Computed values

Calculations on La2PdGa2 (space group C2/m) with r2SCAN yield a formation enthalpy of -0.81 eV/atom. Calculations on C9H5CrFO3 (space group P21/c) with r2SCAN+rVV10 yield a formation enthalpy of -0.39 eV/atom. Calculations on tetragonal Hf2Ni2InSb (space group I-42d, no. 122) with r2SCAN yield a formation enthalpy of -0.64 eV/atom. With r2SCAN, we obtain for monoclinic TaNb3N (space group P2/m, no. 10) a formation enthalpy of -0.59 eV/atom. With r2SCAN+rVV10, we obtain for trigonal RbErMgCl6 (space group P-31c, no. 163) a formation enthalpy of -2.48 eV/atom. With r2SCAN, we obtain for A-type Lu2O3 a formation enthalpy of -3.78 eV/atom. Experiment gives Lu2O3 (Ia-3) a formation enthalpy of -452.8 kcal/mol (298 K, combustion calorimetry). Calculations on orthorhombic TlYZnSe3 (space group Cmcm, no. 63) with r2SCAN+rVV10 yield a formation enthalpy of -1.32 eV/atom. With r2SCAN, we obtain for Y6Pt13Al4 (space group Im-3m) a formation enthalpy of -1.28 eV/atom. Calculations on TaVAl2 (space group P4/mmm) with r2SCAN yield a formation enthalpy of -0.29 eV/atom. Calculations on tetragonal Hf3Ru2Cu (space group P4/mmm, no. 123) with r2SCAN yield a formation enthalpy of -0.60 eV/atom. Calculations on triclinic Cr4Al11 (space group P-1, no. 2) with r2SCAN yield a formation enthalpy of -0.12 eV/atom. With r2SCAN+rVV10, we obtain for trigonal NaInPaCl6 (space group P-31c, no. 163) a formation enthalpy of -1.96 eV/atom. Calculations on trigonal Ba3In2NpO9 (space group P-3m1, no. 164) with r2SCAN+U yield a formation enthalpy of -2.80 eV/atom. With r2SCAN, we obtain for orthorhombic Sr2PtGa3 (space group Pmm2, no. 25) a formation enthalpy of -0.72 eV/atom. Calculations on monoclinic RbCO2N5 (space group Cc, no. 9) with r2SCAN yield a formation enthalpy of -0.14 eV/atom. With r2SCAN+rVV10, we obtain for triclinic PbCdGe2Cl8 (space group P-1, no. 2) a formation enthalpy of -1.15 eV/atom. Calculations on monoclinic SrAgScTe3 (space group C2/m, no. 12) with r2SCAN+rVV10 yield a formation enthalpy of -1.26 eV/atom. Calculations on orthorhombic Nb14WMo (space group Cmmm, no. 65) with r2SCAN yield a formation enthalpy of -0.02 eV/atom. Calculations on hexagonal Y3PdCd3Ge2 (space group P-62m, no. 189) with r2SCAN yield a formation enthalpy of -0.77 eV/atom. With r2SCAN, we obtain for orthorhombic Y4Ge7 (space group C222_1, no. 20) a formation enthalpy of -0.74 eV/atom. Calculations on triclinic ReTc2Se4 (space group P1, no. 1) with r2SCAN yield a formation enthalpy of -0.51 eV/atom. Calculations on Sc5Mg4Rh (space group P4/mmm) with r2SCAN yield a formation enthalpy of -0.23 eV/atom. Calculations on Cu3In3Ta2S8 (space group C2) with r2SCAN yield a formation enthalpy of -0.70 eV/atom. With r2SCAN, we obtain for Ba2Pd2In3 (space group C2/m) a formation enthalpy of -0.65 eV/atom.